Formula  Symmetry  System  Method  Remark  ΔE_sub [eV]
cubic Al₂Mo₃C  #213  In at the Al position (In_Al), 1-in-8 replacement  OFR2  doubtful: it includes the strain energy of another functional's geometry  1.05
tetragonal zinc tin antimonide (ZnSnSb₂)  #122  Cd at the Zn position (Cd_Zn), 1-in-8 replacement  r²SCAN  -  0.17
chalcopyrite AgAlSe2  I-42d  In substituting for Al, 1 in 10  PBEsol  -  0.86
monoclinic ordered Hf₀.₇₅Ti₀.₂₅Se₁.₅Te₀.₅  #10  Sb at the Se position (Sb_Se) (next to 3 Hf), 1-in-24 replacement  rVV10  -  2.25